{"compound": "Y2Zn5Ge", "space_group": "Cmcm", "method": "DFT-r2SCAN", "shear modulus [GPa]": 58.1, "Young's modulus [GPa]": 143, "Poisson ratio": 0.23, "density [g/cm³]": 6.55, "hydrostatic bulk modulus [GPa]": 87.9, "universal anisotropy index": 0.21}
{"compound": "Na3FeO3", "space_group": "P2_1/c", "method": "r2SCAN+U", "shear modulus [GPa]": 33.0, "Young's modulus [GPa]": 85.0, "Poisson ratio": 0.29, "density [g/cm³]": 3.04, "hydrostatic bulk modulus [GPa]": 66.5, "universal anisotropy index": 0.19}
{"compound": "Al2Ge2O7", "space_group": "C2/c", "method": "DFT-r2SCAN", "shear modulus [GPa]": 67.5, "Young's modulus [GPa]": 171, "Poisson ratio": 0.26, "density [g/cm³]": 4.10, "hydrostatic bulk modulus [GPa]": 115, "universal anisotropy index": 0.38}
{"compound": "Eu3As2S8", "space_group": "R-3c", "method": "r2SCAN+rVV10", "shear modulus [GPa]": 11.1, "Young's modulus [GPa]": 29.8, "Poisson ratio": 0.35, "density [g/cm³]": 4.41, "hydrostatic bulk modulus [GPa]": 32.6, "universal anisotropy index": 1.2}
{"compound": "Zr2MnIr3", "space_group": "R-3m", "method": "DFT-r2SCAN", "shear modulus [GPa]": 107, "Young's modulus [GPa]": 276, "Poisson ratio": 0.29, "density [g/cm³]": 13.7, "hydrostatic bulk modulus [GPa]": 220, "universal anisotropy index": 0.29}
{"compound": "ordered Hg0.8Cd0.2Se", "space_group": "P3m1", "method": "r2SCAN+rVV10", "shear modulus [GPa]": 12.4, "Young's modulus [GPa]": 34.5, "Poisson ratio": 0.39, "density [g/cm³]": 7.52, "hydrostatic bulk modulus [GPa]": 53.1, "universal anisotropy index": 0.36}
{"compound": "Ca2Pd6ZnB", "space_group": "R-3m", "method": "DFT-r2SCAN", "shear modulus [GPa]": 40.1, "Young's modulus [GPa]": 107, "Poisson ratio": 0.33, "density [g/cm³]": 7.48, "hydrostatic bulk modulus [GPa]": 106, "universal anisotropy index": 0.85}
{"compound": "CaRhO3", "space_group": "Cmcm", "method": "DFT-r2SCAN", "shear modulus [GPa]": 84.5, "Young's modulus [GPa]": 218, "Poisson ratio": 0.29, "density [g/cm³]": 5.72, "hydrostatic bulk modulus [GPa]": 172, "universal anisotropy index": 0.50}
{"compound": "La4AuZn3", "space_group": "P4/mmm", "method": "DFT-r2SCAN", "shear modulus [GPa]": 25.8, "Young's modulus [GPa]": 66.7, "Poisson ratio": 0.29, "density [g/cm³]": 7.42, "hydrostatic bulk modulus [GPa]": 54.1, "universal anisotropy index": 0.32}
{"compound": "LaIr2Sn2", "space_group": "P2_1/m", "method": "DFT-r2SCAN", "shear modulus [GPa]": 25.1, "Young's modulus [GPa]": 70.7, "Poisson ratio": 0.41, "density [g/cm³]": 11.3, "hydrostatic bulk modulus [GPa]": 124, "universal anisotropy index": 1.0}
{"compound": "BaCo2(AsO4)2", "space_group": "R-3", "method": "r2SCAN+U", "shear modulus [GPa]": 41.1, "Young's modulus [GPa]": 102, "Poisson ratio": 0.25, "density [g/cm³]": 5.19, "hydrostatic bulk modulus [GPa]": 54.6, "universal anisotropy index": 1.3}
{"compound": "PrFeSi", "space_group": "P4/nmm", "method": "DFT-r2SCAN", "shear modulus [GPa]": 36.7, "Young's modulus [GPa]": 94.5, "Poisson ratio": 0.29, "density [g/cm³]": 6.20, "hydrostatic bulk modulus [GPa]": 73.7, "universal anisotropy index": 0.85}
{"compound": "Mg3Rh2Ga2", "space_group": "R-3m", "method": "DFT-r2SCAN", "shear modulus [GPa]": 37.2, "Young's modulus [GPa]": 98.2, "Poisson ratio": 0.32, "density [g/cm³]": 6.08, "hydrostatic bulk modulus [GPa]": 83.4, "universal anisotropy index": 2.1}
{"compound": "Co4Ni", "space_group": "I4/m", "method": "DFT-r2SCAN", "shear modulus [GPa]": 85.1, "Young's modulus [GPa]": 225, "Poisson ratio": 0.32, "density [g/cm³]": 9.14, "hydrostatic bulk modulus [GPa]": 214, "universal anisotropy index": 3.2}
{"compound": "ZrCu5Al7", "space_group": "Imm2", "method": "DFT-r2SCAN", "shear modulus [GPa]": 84.3, "Young's modulus [GPa]": 208, "Poisson ratio": 0.24, "density [g/cm³]": 5.40, "hydrostatic bulk modulus [GPa]": 131, "universal anisotropy index": 0.06}
{"compound": "AgIn2Te3", "space_group": "Imm2", "method": "r2SCAN+rVV10", "shear modulus [GPa]": 11.4, "Young's modulus [GPa]": 30.4, "Poisson ratio": 0.34, "density [g/cm³]": 5.87, "hydrostatic bulk modulus [GPa]": 23.0, "universal anisotropy index": 3.3}
{"compound": "Y2Rh2Al", "space_group": "Immm", "method": "DFT-r2SCAN", "shear modulus [GPa]": 34.5, "Young's modulus [GPa]": 93.9, "Poisson ratio": 0.36, "density [g/cm³]": 6.79, "hydrostatic bulk modulus [GPa]": 111, "universal anisotropy index": 1.4}
{"compound": "Y2RuAl3", "space_group": "P63/mmc", "method": "DFT-r2SCAN", "shear modulus [GPa]": 65.6, "Young's modulus [GPa]": 163, "Poisson ratio": 0.24, "density [g/cm³]": 5.19, "hydrostatic bulk modulus [GPa]": 104, "universal anisotropy index": 0.15}
{"compound": "YCo2GeP", "space_group": "I4mm", "method": "DFT-r2SCAN", "shear modulus [GPa]": 89.0, "Young's modulus [GPa]": 221, "Poisson ratio": 0.24, "density [g/cm³]": 7.00, "hydrostatic bulk modulus [GPa]": 142, "universal anisotropy index": 0.15}
{"compound": "LaCuMgS3", "space_group": "P2_1/m", "method": "DFT-r2SCAN", "shear modulus [GPa]": 37.3, "Young's modulus [GPa]": 94.7, "Poisson ratio": 0.27, "density [g/cm³]": 4.41, "hydrostatic bulk modulus [GPa]": 66.0, "universal anisotropy index": 0.41}
{"compound": "KC3O5N4H", "space_group": "P-1", "method": "DFT-r2SCAN", "shear modulus [GPa]": 8.4, "Young's modulus [GPa]": 21.7, "Poisson ratio": 0.29, "density [g/cm³]": 2.04, "hydrostatic bulk modulus [GPa]": 17.0, "universal anisotropy index": 1.2}
{"compound": "Al5As3S3", "space_group": "Pmm2", "method": "DFT-r2SCAN", "shear modulus [GPa]": 30.0, "Young's modulus [GPa]": 75.5, "Poisson ratio": 0.26, "density [g/cm³]": 3.01, "hydrostatic bulk modulus [GPa]": 51.8, "universal anisotropy index": 1.1}
{"compound": "TaWAl2", "space_group": "Pm", "method": "DFT-r2SCAN", "shear modulus [GPa]": 85.3, "Young's modulus [GPa]": 222, "Poisson ratio": 0.30, "density [g/cm³]": 11, "hydrostatic bulk modulus [GPa]": 184, "universal anisotropy index": 1.3}
{"compound": "CaGeSiO5", "space_group": "C2/c", "method": "DFT-r2SCAN", "shear modulus [GPa]": 68.4, "Young's modulus [GPa]": 179, "Poisson ratio": 0.31, "density [g/cm³]": 4.24, "hydrostatic bulk modulus [GPa]": 151, "universal anisotropy index": 3.7}
{"compound": "K2Cd(SeO3)2", "space_group": "R-3m", "method": "DFT-r2SCAN", "shear modulus [GPa]": 22.6, "Young's modulus [GPa]": 59.0, "Poisson ratio": 0.31, "density [g/cm³]": 4.16, "hydrostatic bulk modulus [GPa]": 48.9, "universal anisotropy index": 1.1}
{"compound": "Ca2NiAu3Ga4", "space_group": "P-4m2", "method": "DFT-r2SCAN", "shear modulus [GPa]": 22.6, "Young's modulus [GPa]": 62.4, "Poisson ratio": 0.38, "density [g/cm³]": 8.70, "hydrostatic bulk modulus [GPa]": 85.4, "universal anisotropy index": 0.17}
{"compound": "Ba3Ag4Ge4", "space_group": "Immm", "method": "DFT-r2SCAN", "shear modulus [GPa]": 25.3, "Young's modulus [GPa]": 65.2, "Poisson ratio": 0.29, "density [g/cm³]": 6.57, "hydrostatic bulk modulus [GPa]": 51.4, "universal anisotropy index": 0.09}
{"compound": "Tl2CN2", "space_group": "P-1", "method": "r2SCAN+rVV10", "shear modulus [GPa]": 11.1, "Young's modulus [GPa]": 28.2, "Poisson ratio": 0.27, "density [g/cm³]": 7.60, "hydrostatic bulk modulus [GPa]": 17.4, "universal anisotropy index": 2.2}
{"compound": "La2AlSn", "space_group": "P21/m", "method": "DFT-r2SCAN", "shear modulus [GPa]": 34.2, "Young's modulus [GPa]": 85.0, "Poisson ratio": 0.24, "density [g/cm³]": 5.65, "hydrostatic bulk modulus [GPa]": 55.3, "universal anisotropy index": 0.58}
{"compound": "C5H8N2", "space_group": "P21/c", "method": "r2SCAN+rVV10", "shear modulus [GPa]": 5.4, "Young's modulus [GPa]": 13.9, "Poisson ratio": 0.30, "density [g/cm³]": 1.24, "hydrostatic bulk modulus [GPa]": 11.2, "universal anisotropy index": 1.2}
{"compound": "Hf2AsN", "space_group": "R3m", "method": "DFT-r2SCAN", "shear modulus [GPa]": 125, "Young's modulus [GPa]": 306, "Poisson ratio": 0.23, "density [g/cm³]": 12.1, "hydrostatic bulk modulus [GPa]": 187, "universal anisotropy index": 0.13}
{"compound": "MgMn5O8", "space_group": "I-4m2", "method": "r2SCAN+U", "shear modulus [GPa]": 55.0, "Young's modulus [GPa]": 146, "Poisson ratio": 0.33, "density [g/cm³]": 4.55, "hydrostatic bulk modulus [GPa]": 140, "universal anisotropy index": 1.1}